Computed values

reaction NH₃* + O* → NH₂* + OH* on the N/Ti-terminated TiN(100) surface / rev-vdW-DF2 (remark: not checked against measurements) / reaction energy (each species adsorbed separately): 0.22 eV
bare W(110), reaction HfCp(NMe2)3 → C11H22HfN3* + H* (by C-H scission; HfCp(NMe2)3 = (cyclopentadienyl)tris(dimethylamido)hafnium) at a full inhibitor layer of trimethoxy(phenyl)silane (bound by SiPh(OMe)3 → SiC9H13O3* + ½ H2; 1.3 per nm²), less one molecule per cell,, 1.48 nm² cell / r2SCAN+rVV10 (remark: an unconfirmed saddle) / Bader charge of the reacting W atom at the transition state: 0.22 e / Bader charge of the reacting C atom at the transition state: 0.13 e / Bader charge of the reacting H atom at the transition state: -0.20 e
AlSn₃Zr₅ in P6₃/mcm, r2SCAN-relaxed structure / r2SCAN + SOC + Boltzmann transport with a constant mean free path (remark: the same calculation in r2SCAN missed its lab check; so anisotropic that a polycrystal's value can lie far from the mean) / apparent carrier density from the size of the mean Hall coefficient at 295 K: 4.10 ×10²² cm⁻³ / Hall mobility at 295 K per nm of mean free path: 0.671 cm²/(V s)
surface reaction CH₃C(O)CHC(O)CHO_ads → CH₃C(O)CHC(O)CO_ads + H_ads on single-crystal Cu(111) / harmonic transition-state theory on rev-vdW-DF2 (remark: this method missed its lab check on barriers) / log10 of the forward rate constant in s⁻¹ (200 °C): 6.1 / log10 of the forward rate constant in s⁻¹ (300 °C): 7.5 / log10 of the forward rate constant in s⁻¹ (400 °C): 8.5 / log10 of the backward rate constant in s⁻¹ (300 °C, per site at unit coverages): 9.6
amorphous In-Zn mixed oxide with a molar In-to-Zn ratio of 2:1, In atom (bonded to 6 O at 2.15 to 2.28 Å), quenched sample no. 2, free of defects / LAK on r2SCAN geometries (remark: such values missed their lab check, which had only other elements; a learned potential made the glass) / quadrupole coupling C_Q of ¹¹⁵In: 93 MHz
InGaZnO4 in P2/m, Mn on Ga's site, Ga and Zn ordered in rows, charge +2, spin 1, about Cs symmetry, nucleus: Mn with 5 O at 1.67 to 2.09 Å, part of the defect and with the most spin / DD-PBE0 on HSE06 geometries (remark: transition-metal guests' couplings missed their lab check; the orbital term is left out, and may be large) / isotropic ⁵⁵Mn hyperfine coupling a: -107 MHz / axial ⁵⁵Mn hyperfine coupling b (A∥ = a + 2b): 53.1 MHz
indium phosphide in F4̄3m, uniaxial tension along [100] superimposed on a constant hydrostatic tensile stress of 2 GPa, other stress components relaxed, stress and strain relative to the hydrostatic state / r²SCAN / volume change (at 15% tensile strain): 6.5 % / volume change (at 17.5% tensile strain): 8.0 % / volume change (at 20% tensile strain): 9.6 % / volume change (at 22.5% tensile strain): 11.2 % / volume change (at 25% tensile strain): 13.0 % / volume change (at 27.5% tensile strain): 14.8 %
the gas-phase oxidative addition MoI4 + NH3 → MoH(NH2)I4 / CCSD(T)//ωB97X-D3(BJ) (remark: the same calculation in ωB97M-V missed its lab check on transition metals' reaction enthalpies) / reaction enthalpy at 298 K: 76.2 kJ/mol
otherwise H-covered germanium(001)-2×1, strained by −3.0% in-plane, reaction Cl* + H* → HCl(g) (recombinative desorption) at the two atoms of one dimer (Ge-Cl and Ge-H), A = 2.41 nm² per surface cell / rev-vdW-DF2//r2SCAN+rVV10 (remark: r2SCAN+rVV10 missed its lab check on barriers) / activation barrier: 1.48 eV / reverse barrier (from the adsorbed products): 0.05 eV / overall barrier (largest rise from any state to a later one, desorption included): 1.67 eV
one tantalum atom on an unsupported 1T-phase ZrS₂ monolayer with one sulfur vacancy on the upper side / HSE06+rVV10 on r2SCAN+rVV10 geometries (remark: not checked against measurements; may not be converged; a trap on the path costs more to leave) / barrier to pass through the sheet from where it lands (from above): 1.54 eV / barrier to pass through the sheet from where it lands (from below): 2.42 eV
monoclinic ZrO2 in P21/c, interstitial F, net spin 2 μB at charge +1 and 1 μB at charge 0, in a metastable form at charge 0 / r²SCAN (remark: the same atoms are lower as another defect; from an extrapolated curve; such barriers missed their lab check, and real ones can be far lower) / Marcus capture barrier (electron capture at charge +1): 2.08 eV
amorphous Ga₂O₃ (a-Ga₂O₃), 16 O atoms (those within 4 Å of the defect) at an O vacancy holding one H (charge +1; as H on metal; the missing O was bonded to 3 Ga; nearest metals Ga at 1.7 Å, Ga at 2.0 Å, Ga at 2.0 Å, Ga at 2.9 Å and Ga at 3.1 Å) / r²SCAN (remark: not checked against measurements; a learned potential made the glass; without the cell's charged background, about 0.2 eV higher per unit of positive charge) / mean initial-state O 1s binding-energy shift (relative to the same atoms without the defect): 0.22 eV
single Cu atom on freestanding 1T-HfS₂ monolayer with two S vacancies at nearest sites on opposite faces, transition-state structure for through-plane migration across the sheet / r2SCAN+rVV10 / distance from the sheet's mid-plane: 0.40 Å / Bader charge of Cu: -0.48 e / shortest Cu-Hf distance: 2.51 Å / deformation energy of the sheet: 0.19 eV
scission of surface-bound CH₃CH into surface-bound CH₃ and CH on Pt(111) / optB88-vdW//rev-vdW-DF2 (remark: not checked against measurements) / reaction energy (each species adsorbed separately): -0.35 eV
Mo(PF₂)₂(PF₃)₂/Mo(110) / optB88-vdW//rev-vdW-DF2 (remark: the same calculation in rev-vdW-DF2 missed its lab check; some starts fell apart, so it may be short-lived) / formation energy (against Mo(s), HF(g), PH3(g) and H2(g)): -10.40 eV
near-interface O vacancy in SiO₂/Si(110), z = 0.9 Å into a-SiO₂ (z = 0 at interface 2), bonding neighbors: 2 Si / HISS (remark: one site in one model; shallow levels aren't counted) / stable charge across the gap of Si: 0.00 e